{"formula": "Hf1 Pt1 S3 Se1", "case": "phosphorus at the selenium position in a sheet, doped with 25% phosphorus", "xc": "v2-sregTM", "net spin magnetisation per cell [μ_B]": 1, "largest local spin magnetic moment μ_spin [μ_B]": 0.297}